{"formula": "the reaction TaCl3* → TaCl2* + Cl* on N-terminated ε-TaN(10-11)", "xc": "rev-vdW-DF2", "Ta-Cl distance in the transition state (breaking bond) [Å]": 3.25, "magnitude of the transition state's imaginary frequency (rigid slab) [cm-1]": 76, "net Bader charge on the adsorbate in the transition state [e]": -0.24, "zero-point correction to the forward barrier [eV]": -0.01}
{"formula": "the reaction TaCl5* + AlCl2* → TaCl4* + AlCl3* on Al-terminated Al3Ta(110)", "xc": "rev-vdW-DF2", "Ta-Cl distance in the transition state (breaking bond) [Å]": 3.16, "Cl-Al distance in the transition state (forming bond) [Å]": 2.36, "magnitude of the transition state's imaginary frequency (rigid slab) [cm-1]": 36, "net Bader charge on the adsorbate in the transition state [e]": -2.24, "zero-point correction to the forward barrier [eV]": 0.00}